DFT results

r2SCAN with HSE06 band edges predicts that ScPd deposited on 6H-SiC(0001) (remark: this method failed its lab check) has an electron injection barrier of 1.45 eV and a hole injection barrier of 1.46 eV.
DFT-r2SCAN gives CoPd on amorphous Al2O3 (remark: a learned potential made the glass) a vacuum work function of the separated metal slab of 4.733 eV and an unrelaxed work of adhesion of 1.203 J/m².
r2SCAN with HSE06 band edges gives crystalline MoVC2 on amorphous HfO2 with 4.5 O/nm² between them (remark: a learned potential made the glass; doubtful) a hole injection barrier of 3.718 eV.
r2SCAN+rVV10 with HSE06 band edges predicts that the Fm3̄m Ir(111)/Immm Li₂PdO₂(001) interface (remark: this method failed a lab check: a barrier's change between two metals on one substrate) has an electron injection barrier of 1.63 eV and a hole injection barrier of 1.62 eV.
r2SCAN+rVV10 with HSE06 band edges gives the Fd3̄m TiW(110) [bcc (110)]/Cmc2₁ BaZnF₄(110) interface (remark: this method failed a lab check: a barrier's change between two metals on one substrate) an electron injection barrier of 1.83 eV and a hole injection barrier of 5.34 eV.
r2SCAN+rVV10 gives P4₂/mnm MgF₂(100) grown on Fm3̄m PrN(100) an ideal work of separation (W_sep) of 0.40 J/m², a minimum atom–atom distance between film and substrate of 2.68 Å and an interface dipole Δ of 0.09 eV.
r2SCAN+rVV10 gives I4/mcm Fe2B(101) on Fm-3m Ag(111) an ideal work of separation (W_sep) of 2.52 J/m², a minimum atom–atom distance between film and substrate of 2.39 Å and a work function difference (film minus the substrate) of -0.26 eV.
r2SCAN+rVV10 predicts that epitaxial BaO grown on Si(001), with 4 added O atoms (remark: not checked against measurements) has an ion-clamped dielectric constant of the film perpendicular to its plane of 3.94.
DFT-r2SCAN predicts that amorphous Al₂O₃ with a crystalline RuTi metal gate, with 4.5 O/nm² at the interface (remark: a learned potential made the glass) has a vacuum work function of the separated metal slab of 4.353 eV and an unrelaxed work of adhesion of 2.968 J/m².
r2SCAN+rVV10 gives the Ru(0001)/SrMoO₄(001) interface a metal–substrate distance of 1.86 Å.
r2SCAN+rVV10 predicts that the W(110)/corundum-type In₂O₃(112̄0) interface (remark: this method failed a lab check: a work of adhesion's change between two substrates) has a separation work of 3.38 J/m², a work of adhesion (lesser of the work of separation and twice the metal surface energy) of 3.38 J/m² and an angle of contact of 98 °.
r2SCAN+rVV10 predicts that I4/mcm V5Si3(110) on P42/mnm MoO2(100) has an ideal work of separation (W_sep) of 3.22 J/m², a minimum atom–atom distance between film and substrate of 1.78 Å and a work function difference (film minus the substrate) of -2.14 eV.
r2SCAN+rVV10 predicts that Fd3̄m C(100) grown on Fm3̄m AgBr(100) has a minimum atom–atom distance between film and substrate of 2.00 Å.
r2SCAN+rVV10 with HSE06 band edges gives the I4̄ Ni₃P(101)/Cmc2₁ Si₂N₂O(010) interface (remark: this method failed a lab check: a barrier's change between two metals on one substrate) an electron injection barrier of 4.18 eV and a hole injection barrier of 2.47 eV.
r2SCAN+rVV10 predicts that the Mg(0001)/B-ended MgB₂(0001) interface has a separation work of 4.03 J/m², a work of adhesion (lesser of the work of separation and twice the metal surface energy) of 1.33 J/m², an angle of contact of 0 ° and a metal–substrate distance of 1.63 Å.
r2SCAN+rVV10 predicts that Fm3̄m Co(100) grown on Cmce Bi₂TeO₆(010) has a minimum atom–atom distance between film and substrate of 1.89 Å and an interface dipole Δ of -0.89 eV.
DFT-HSE06 gives Ir in place of Ni at the interface of NiSi0.5Ge0.5(010) on Si0.5Ge0.5(001) (1.62×10¹⁴ per cm²) (remark: an idealized interface; the same calculation in r2SCAN failed its lab check) a Φ_Bn of 0.78 eV and a barrier height for hole injection from the contact of 0.14 eV.
r2SCAN+rVV10 predicts that Fe(110) on NiGe(011) (MnP structure) has a separation work of 3.22 J/m², a work of adhesion (lesser of the work of separation and twice the metal surface energy) of 3.22 J/m², an angle of contact of 82 ° and a metal–substrate distance of 1.79 Å.
DFT-HSE06 predicts that interfacial Cu_i in Si₀.₇₅Ge₀.₂₅/Si(001) (1.69×10¹⁴/cm²) (remark: the alloy is an ordered stand-in) has an E(interstitial in Si interior) − E(main interface site) of 0.02 eV, an E(interstitial at interface) − E(main interface site) of 0.00 eV and an E_rel of an interstitial in the Si₀.₇₅Ge₀.₂₅ interior vs. the main interface site of 0.07 eV.
r2SCAN+rVV10 predicts that P6/mmm TaB₂(0001) grown on Fm3̄m SrO(100) (remark: this method failed a lab check: work of separation) has an ideal work of separation (W_sep) of 1.24 J/m².
r2SCAN+rVV10 predicts that the TiN(001)/Mg-ended KMgF₃(001) interface has a metal–substrate distance of 2.26 Å.
r2SCAN+rVV10 predicts that R3̄c FeBO₃(0001) grown on P3̄m1 SrMg₂Bi₂(0001) has an ideal work of separation (W_sep) of 1.36 J/m², a minimum atom–atom distance between film and substrate of 1.97 Å and an interface dipole Δ of 2.56 eV.
r2SCAN+rVV10 gives Pca2₁ ZrO₂(100) grown on Im3̄m W(100) (remark: this method missed its lab check) a bulk static dielectric constant of the film material along the film normal of 21.5 and a bulk high-frequency dielectric constant of the film material along the film normal of 4.96.
r2SCAN+rVV10 predicts that F4̄3m CuCl(110) grown on F4̄3m BeSe(110) has an ideal work of adhesion of 0.89 J/m², a d_min across the interface of 2.09 Å and an interface dipole Δ of -0.61 eV.